| compound | symmetry | system | theory | remark | result |
|---|---|---|---|---|---|
| tetragonal Sn4NiPd | P4/mmm, tetragonal | at 6 GPa | DFT-LDA | - | volume 19.6 Å³ per atom |
| trigonal Zn5MgS5Se | P3m1, trigonal | - | DFT (PBEsol) | - | volume 20.3 Å³ per atom |
| Ca3Al4Ga2 | P-62m | - | r²SCAN+rVV10 | - | volume 21.5 Å³ per atom |
| B2NP | P3m1 | -1.5% biaxial strain in the (11-20) plane | HSE06 hybrid DFT | - | calculated smallest direct gap 1.854 eV |
| La2FeAlO6 | I4/m | - | SevenNet-0 (machine-learned potential) | not the ground state | volume 11.8 Å³ per atom |
| tetragonal scheelite VBiO4 | - | - | GW (G0W0 from PBEsol) | - | calculated smallest direct gap 3.598 eV |
| tetragonal Al2SrPo4 | I422, tetragonal | - | r2SCAN meta-GGA | - | conduction-band effective mass 0.26 m_0 |
| monoclinic Rb4HCl2Br | P2/m, monoclinic | +0.5% uniaxial strain along [100] | evGW@r²SCAN | - | calculated smallest direct gap 7.168 eV |
| rhombohedral ZnCd4S3Se2 | R3m, rhombohedral | - | DFT (PBEsol) | - | volume 24.9 Å³ per atom |
| trigonal SnGe | P3m1, trigonal | -0.75% biaxial strain in the (11-20) plane | HISS | - | calculated energy band gap 0.37 eV |
| LT-Mo2ZrO8 | - | +2% uniaxial strain along [010], other dimensions held | r2SCAN meta-GGA | - | strain energy 1.274 meV atom⁻¹; σ (uniaxial, tension positive) 1.020 GPa |
| tetragonal Au2SbCuIn2 | P-4m2, tetragonal | - | DFT (PBEsol) | - | wavenumber of the lowest-lying optical phonon at the Brillouin zone centre (negative if imaginary) 29.16 cm⁻¹ |
| orthorhombic AlIn4P4Sb | Imm2, orthorhombic | +1.5% uniaxial strain along [010], other dimensions held | DFT (PBEsol) | - | wavenumber of the lowest-lying optical phonon at the Brillouin zone centre (negative if imaginary) 35.80 cm⁻¹ |
| tetragonal K3H2F | I4/mmm, tetragonal | - | r2SCAN meta-GGA | - | ε(0) 6.7 |
| HfZrPtN | P-6m2 | - | LAK | - | formation energy -1.31 eV atom⁻¹ |
| monoclinic VAlO4 | P2/c, monoclinic | - | DFT (PBEsol) | - | volume 9.1 Å³ per atom |